Simulation summary

amorphous SiO2 surface model (OH coverage = 4.1 nm⁻²), band of the C-C stretch of CH bonded to two C (mixed with the skeletal bend at CH bonded to two C; bend of CH bonded to two C; the 4th highest in wavenumber of 4 such; one mode per cell) at the reacting site after the step O-H* + SiPh(OMe)3 → O-SiPh(OMe)2* + MeOH, 1.5 nm² supercell | rev-vdW-DF2 (remark: one small patch, and a learned potential made the glass; the product may have lower forms) | mean length of the stretching bonds 1.397 Å